Compound  Symmetry  Functional  Theoretical band gap [eV]
yttrium cobalt fluoride (YCoF6)  #5  HSE06  4.1